compound & system & functional & remark & result \\
\hline
oxygen vacancy near the SiO$_2$/Si(001) interface & 0.0 Å into the Si from interface 1, total charge 0, reaction: Si-Si + HF → Si-F + H-Si & r2SCAN & one path at one site in one model; an end point may not be fully relaxed; more than one step, with one saddle converged; the path dips below its end; not checked against measurements & activation energy of the reverse reaction 1.60 eV \\
clean (10-10) surface of GaN & reaction NH3(g) → NH2* + H* (dissociative adsorption; NH2 goes to the Ga atom and H to the N atom) at two bonded surface atoms (bare Ga and bare N), 1.32 nm² supercell & r2SCAN+rVV10 & this method missed its lab check on barriers; a state may be no true minimum & reverse reaction barrier 1.16 eV \\
(0001) surface of rhenium carrying 3.8 F per nm² on the terrace & etch step *ReF5 + *F → ReF6(g) (the Re is an adatom, and takes F from the terrace), 1.05 nm² supercell & RPBE//r2SCAN+rVV10 & not checked against measurements; a higher saddle may lie on the way; the product is barely a minimum & backward barrier from the adsorbed product state -0.01 eV \\
low-cristobalite SiO$_2$(101) with 4.9 single silanol groups per square nanometre & reaction O-SiH(NMe2)2* + H2O → O-SiH(NMe2)(OH)* + HNMe2 (co-reactant's ligand exchange; following O-H* + SiH(NMe2)3 → O-SiH(NMe2)2* + HNMe2; the grafted Si is bonded to one O of the surface), 1.63 nm² supercell & HSE06-D3(BJ)//r2SCAN+rVV10 & r2SCAN+rVV10 missed its lab check on barriers; a higher saddle may lie on the way; other bonds change too; the by-product is still bonded & backward barrier from the adsorbed products 0.49 eV \\
a Ge dangling bond (backed by three Si) near the interface of SiO2 on relaxed Si0.75Ge0.25(001) & 0.5 Å into the Si0.75Ge0.25 from interface 2, total charge 0, reaction: Ge• + H2 → Ge-H + H & r2SCAN+rVV10 & one path at one site in one model; the end was held apart, and is no minimum; a doubtful saddle; no saddle lies above both ends; the same calculation in HSE06 missed its lab check & activation energy of the reverse reaction 0.00 eV \\
bare wurtzite ZnO(10-10) & etch step COF2(g) → COF (on 1 O and 1 Zn) + F (on 2 Zn) (COF2 breaking its C-F bond), 1.34 nm² cell & RPBE//r2SCAN+rVV10 & not checked against measurements; the path starts from an adduct; the saddle covers only a later part of the step; the saddle covers only part of the step & activation energy of the reverse reaction 1.34 eV \\
silicon dangling bond with three silicon back bonds near the interface of HfO$_2$ on SiO$_2$/Si(001) & 0.6 Å into the Si from interface 4, the lower (001) face of Si against SiO2, total charge 0, reaction: Si• + NH3 → Si-NH2 + H & HISS & one path at one site in one model; the bonds that change differ from those named; the released atom ends up bonded, not free; the products have a lower arrangement; not checked against measurements & activation energy of the reverse reaction 0.50 eV; reaction energy ΔE$_r$ (E$_{FS}$ − E$_{IS}$) 1.07 eV \\
β-Si$_3$N$_4$(10-10) surface without terminating groups & etch step *NH + HBr(g) → Br (on 1 Si) + *NH-H (HBr splitting its H-Br bond; once the site has reacted with 1 HBr), cell area 1.32 nm² & r2SCAN+rVV10 & not checked against measurements; a barrierless path may exist; other bonds change too & activation energy of the reverse reaction 3.69 eV \\
(2×1)-reconstructed Si(100) carrying one Cl on every dimer atom & etch step Cl2(g) → Cl (near the surface, with no covalent bond to it) + Cl (on a further Si), with none of the surface's bonds parted (the first reaction of Cl2 near the Si-Ge back bond of (*Ge)SiCl3; once the site has reacted with 2 Cl2; Ge in place of three of the site's Si neighbours), 1.18 nm² supercell & rev-vdW-DF2//r2SCAN+rVV10 & r2SCAN+rVV10 missed its lab check on barriers; a higher saddle may lie on the way; another bond may react more easily; includes the strain of a crowded layer; the product is barely a minimum & E$_a$,rev -0.03 eV \\
hydroxylated α-Al2O3(0001), with 15.3 bridging OH per nm² & reaction O-H* + ZrCl4 → O-ZrCl3* + HCl (first ligand exchange), 1.37 nm² cell & ωB97M-V//r2SCAN+rVV10 & r2SCAN+rVV10 missed its lab check on barriers; other bonds change too & backward barrier from the adsorbed products 0.81 eV \\
a regular Si-Si bond near the interface of SiO2 on Si0.5Ge0.5(001) strained to Si & 1.6 Å into the Si0.5Ge0.5 from interface 1, total charge 0, reaction: Si-Si + HF → Si-F + H-Si & r2SCAN+rVV10 & one path at one site in one model; the products have a lower arrangement; not checked against measurements & activation energy of the reverse reaction 1.68 eV; reaction energy ΔE$_r$ (E$_{FS}$ − E$_{IS}$) 0.20 eV \\
silicon dangling bond with two N neighbors and one O neighbor, near the interface between Si(001) and Si$_2$N$_2$O & 3.5 Å into the amorphous Si2N2O from interface 1, total charge 0, reaction: Si• + HCl → Si-Cl + H & r2SCAN & one path at one site in one model; an end point may not be fully relaxed; more than one step, with one saddle converged; the products have a lower arrangement; not checked against measurements & activation energy of the reverse reaction 0.18 eV \\
fluorinated rutile GeO2(110), with 5.6 terminal F and 5.6 bridging F per nm² & etch step *GeF2 + HCl(g) → *GeF2-Cl + H (on 1 O) (HCl splitting its H-Cl bond), at a site with one Ge that starts bonded to O at 1.84, O at 1.84, O at 1.86, O at 1.86, F at 1.92 and F at 1.92 Å, 1.07 nm² cell & r2SCAN+rVV10 & not checked against measurements; other bonds change too; sensitive to the slab's thickness; the product isn't quite the equation's & activation energy of the reverse reaction 0.21 eV \\
monoclinic HfO$_2$(001) with a bridging hydroxyl coverage of 7.6 OH/nm² & reaction O-H* + TaCl5 → O-TaCl4* + HCl (first ligand exchange), 1.06 nm² supercell & HSE06-D3(BJ)//r2SCAN+rVV10 & r2SCAN+rVV10 missed its lab check on barriers; a lower path may exist; other bonds change too & backward barrier from the adsorbed products 0.80 eV \\
Ir(111) with 1.0 Br per nm² on its terrace & etch step *IrBr2 + *Br → IrBr3(g) (the Ir is an adatom, and takes Br from the terrace), 1.02 nm² cell & r2SCAN+rVV10 & not checked against measurements; a higher saddle may lie on the way; the product is barely a minimum & backward barrier from the adsorbed product state 0.02 eV \\
O vacancy in the vicinity of the a-In$_3$GaZn$_2$O$_8$/a-Al$_2$O$_3$ interface & 2.6 Å into the amorphous In3GaZn2O8 from interface 1, total charge 0, reaction: the O vacancy + H2 → 2 H on its cations & r2SCAN+rVV10 & one path at one site in one model; not checked against measurements & activation energy of the reverse reaction 0.89 eV \\
Cl-covered Ge(111) & reaction SiH3(g) + Cl* → SiH3Cl(g) (abstraction by a radical) at a surface Ge atom, 1.25 nm² cell & HSE06-D3(BJ)//r2SCAN+rVV10 & r2SCAN+rVV10 missed its lab check on barriers; its electronic state is in doubt & backward barrier from the adsorbed products 1.39 eV; overall activation energy, largest rise from any state to a later one, with desorption included 0.40 eV \\
clean Si(001)-2×1, strained by +1.5% in its plane & reaction Sb (second layer) + Si (top layer) → Sb (top layer) + Si (second layer) (direct exchange between the top two layers; the two bonded atoms swap places directly, with no adatom or vacancy to help), 2.44 nm² cell & RPBE//r2SCAN+rVV10 & not checked against measurements; a bare dimer is flat rather than buckled in some state; a structure isn't fully relaxed; its electronic state is in doubt; on this stretched face a flat dimer may be lower & reverse activation barrier with an intermediate as starting state 1.78 eV \\
an O vacancy near the interface of amorphous SiO2 on amorphous InGaZnO4 (model 2) & 1.8 Å into the amorphous SiO2 from interface 1, total charge +1, reaction: among the atoms of Si-H-Si, a step that breaks In-O, In-O, Zn-O, O-Si and Si-H and forms In-O, In-O, Si-Si and O-H & HSE06 & one path at one site in one model; a more direct path may be much lower; more than one step, with one saddle converged; the products have a lower arrangement; not checked against measurements & activation energy of the reverse reaction 1.71 eV \\
Si DB backed by three C atoms near the interface of SiO$_2$ with the polar faces of 4H-SiC, interface model 3 & 0.6 Å into the 4H-SiC from interface 1, the Si face, (0001), of 4H-SiC against SiO2, total charge +1, reaction: Si-H → bare Si + H in a nearby bond & HSE06 & one path at one site in one model; the bonds that change differ from those named; this method missed its lab check & activation energy of the reverse reaction 0.98 eV \\
clean anatase TiO$_2$(001) & etch step CH3F(g) → CH3 (on 1 O) + F (on 1 Ti) (CH3F breaking its C-F bond), 1.28 nm² supercell & ωB97M-V//r2SCAN+rVV10 & not checked against measurements; a higher saddle may lie on the way; the saddle covers only a later part of the step; the saddle covers only part of the step & E$_a$,rev 3.17 eV \\
Ge DB backed by three O atoms near the Ge(001)/GeO$_2$ interface & 3.7 Å into the amorphous GeO2 from interface 2, total charge 0, reaction: Ge-H + H′2 → Ge-H′ + HH′ & RPBE & one path at one site in one model; the products have a lower arrangement; not checked against measurements & activation energy of the reverse reaction 2.78 eV; reaction energy ΔE$_r$ (E$_{FS}$ − E$_{IS}$) 0.54 eV \\
O vacancy near the interface of a-Al$_2$O$_3$ on In$_2$O$_3$(001) in the bixbyite (Ia-3) structure & 4.7 Å into the bixbyite In2O3 from interface 1, total charge 0, reaction: the O vacancy + H2 → 2 H on its cations & RPBE & one path at one site in one model; an end point may not be fully relaxed; not checked against measurements & activation energy of the reverse reaction 1.15 eV \\
single oxygen vacancy near the interface between (100)-oriented orthorhombic Hf$_{0.5}$Zr$_{0.5}$O$_2$ and the amorphous SiO$_2$ beneath it & 0.3 Å into the orthorhombic Hf0.5Zr0.5O2 from interface 1, total charge +2, reaction: H in the O vacancy + H on a nearby anion → the vacancy + H2 & HISS & one path at one site in one model; an end point may not be fully relaxed; more than one step, with one saddle converged; the path dips below its end; not checked against measurements & activation energy of the reverse reaction 0.60 eV \\
intact Hf–O bond near the amorphous HfO$_2$/amorphous InGa$_3$Zn$_2$O$_8$ interface & 3.0 Å into the amorphous HfO2 from interface 1, total charge 0, reaction: Hf-O + H2 → Hf-H + H-O & HISS & one path at one site in one model; the products have a lower arrangement; not checked against measurements & activation energy of the reverse reaction 0.38 eV \\
O vacancy near the interface between monoclinic HfO$_2$(001) and amorphous SiO$_2$, HfO$_2$ on top & 0.2 Å into the monoclinic HfO2 from interface 1, total charge +1, reaction: H in the O vacancy → the vacancy + H on a nearby anion & HISS & one path at one site in one model; a route with other bond changes is lower; an end point may not be fully relaxed; not checked against measurements & activation energy of the reverse reaction 0.72 eV \\
otherwise H-covered Ge(001)-2×1 & reaction Ge2H6(g) → GeH3* + GeH3* (dissociative adsorption; GeH3 goes to the Ge atom and GeH3 to the Si atom) at the two atoms of one dimer (bare Ge and bare Si), 2.56 nm² cell & rev-vdW-DF2//r2SCAN+rVV10 & r2SCAN+rVV10 missed its lab check on barriers; other bonds change too; the product isn't quite the equation's & reverse reaction barrier 1.12 eV \\
O vacancy near the interface of SiO2 on relaxed Si0.25Ge0.75(001) & 0.1 Å into the Si0.25Ge0.75 from interface 1, total charge 0, reaction: Si-Si + H2 → Si-H + H-Si & r2SCAN & one path at one site in one model; not checked against measurements & activation energy of the reverse reaction 1.68 eV \\
Si dangling bond (Ge, O, Si back bonds) near the interface in HfO$_2$/SiO$_2$/Si$_{0.75}$Ge$_{0.25}$(001) strained to match Si & 0.6 Å into the Si0.75Ge0.25 from interface 1, the upper (001) face of Si0.75Ge0.25 against SiO2, total charge 0, reaction: Si• + H2S → Si-SH + H & HISS & one path at one site in one model; the released atom ends up bonded, not free; an end point may not be fully relaxed; more than one step, with one saddle converged; the path dips below its end; not checked against measurements & activation energy of the reverse reaction 0.33 eV \\
clean In$_{0.5}$Ga$_{0.5}$As(110) & etch step *AsH2 + *AsH → *As + AsH3(g) (AsH3 forming from AsH2 and a neighbouring AsH; once the site has reacted with 3 HF), 1.46 nm² supercell & r2SCAN+rVV10 & not checked against measurements; a higher saddle may lie on the way; the alloy is an ordered stand-in; the initial surface may have a lower form; the saddle covers only a later part of the step; the saddle covers only part of the step & backward barrier from the adsorbed product state 0.21 eV \\
hydroxylated beta-Ga$_2$O$_3$ (010) surface with 5.8 terminal and 5.8 bridging OH groups per square nanometre & reaction O-H* + InMe2(dmp) → O-InMe(dmp)* + CH4 (first ligand exchange; dmp = 3-dimethylaminopropyl), 1.37 nm² supercell & ωB97M-V//r2SCAN+rVV10 & r2SCAN+rVV10 missed its lab check on barriers; a higher saddle may lie on the way; a lower path may exist; other bonds change too & backward barrier from the adsorbed products 1.86 eV \\
intact Al–O bond near the amorphous Al$_2$O$_3$/amorphous SiO$_2$ interface & 0.6 Å into the amorphous Al2O3 from interface 1, total charge 0, reaction: Al-O + H2O → Al-OH + H-O & HISS & one path at one site in one model; the bonds that change differ from those named; an end point may not be fully relaxed; more than one step, with one saddle converged; the path dips below its end; not checked against measurements & activation energy of the reverse reaction 0.30 eV \\